Computed values

rev-vdW-DF2 predicts that CeCuAl in P-62m has an electronic density of states near the Fermi level (within about 0.2 eV) of 2.591 states/eV per atom, a spin polarisation in the vicinity of the Fermi level of 55.01 % and a largest local magnetic moment (spin contribution) of 0.436 μB.